Within r2SCAN, ScNi8P2 in C2/m (remark: metallic, and in good metals electrons carry most of the heat) is found to have a κ_el at 300 K from the Wiedemann–Franz relation of 35 W/m·K, a B/G of 2.66, a longitudinal elastic wave velocity (v_l) of 6.31 km s⁻¹, a shear-wave speed c_s of 3.16 km s⁻¹, a mean sound speed of 3.54 km s⁻¹, a θ_D of 466 K and a κ_min of 1.4 W/m·K.

Within r2SCAN, HfNi4Cu in F-43m (remark: metallic, and in good metals electrons carry most of the heat) is found to have a κ_el at 300 K from the Wiedemann–Franz relation of 55 W/m·K, a B/G of 2.15, a longitudinal elastic wave velocity (v_l) of 5.51 km s⁻¹, a shear-wave speed c_s of 2.95 km s⁻¹, a mean sound speed of 3.30 km s⁻¹, a θ_D of 426 K and a κ_min of 1.2 W/m·K.